| compound | case | theory | remark | result |
|---|---|---|---|---|
| the aqueous oxidation of the Si-C bond of Si(OH)2F-CH2SiH3 (a cluster model of SiC or SiCO) by peracetic acid | 3 further explicit waters, etchant at 1 mol/L, multistep oxidation | ωB97M-V/SMD//B3LYP-D4 | this method missed its lab check; in ωB97M-V/SMD it lies below a neighboring minimum, so is no barrier from that side | activation free energy ΔG‡ from the isolated reactants to TS1 at 25 °C (H transfer with formation of the Si-O bond) 59.8 kJ mol⁻¹ |
| Ta–O bond cleavage in TaO(OH)2-OTaO(OH)2 (a cluster model of Ta2O5) by NH3 in aqueous solution | pathway with the entering group first bound to the metal, at 1 M etchant with 3 more explicit waters | ωB97M-V/C-PCM//B3LYP-D4 | this method missed its lab check; includes the metal's uptake of water; the metal may hold too few waters; forms with a further bridge, which can be much lower, were left out | activation free energy ΔG‡ from the isolated reactants to TS1 at 25 °C (H transfer with formation of the Ta-N bond) -82.6 kJ mol⁻¹; ΔG of TS2 vs. separated reactants (Ta–O cleavage, 25 °C) -73.4 kJ mol⁻¹ |
| GeH2(SiH3)-SiH3 + H2O2 reaction in water (Ge–Si bond oxidation, cluster model of SiGe) | 4 additional explicit water molecules, 1 M etchant, stepwise oxidation | PBE0-D3(BJ)/SMD//B3LYP-D4 | this method missed its lab check; no saddle was found, so a constrained structure stands in for it | relative Gibbs energy of TS1 (Si-O formation, 25 °C, separated reactants taken as zero) 97.4 kJ mol⁻¹ |
| cleavage of the boron–nitrogen bond of B(NH2)(OH)-NHB(NH2)2, a cluster model of BN, by water in aqueous solution | extra explicit H2O: 3, medium: pure water, mechanism: associative | r2SCAN-D4/SMD//B3LYP-D4 | this method missed its lab check; in ωB97M-V/SMD it lies below a neighboring minimum, so is no barrier from that side | relative Gibbs energy of TS1 (B-O formation, 25 °C, separated reactants taken as zero) 69.2 kJ mol⁻¹; TS3 free energy referenced to the free reactants (H transfer, 25 °C) 17.0 kJ mol⁻¹ |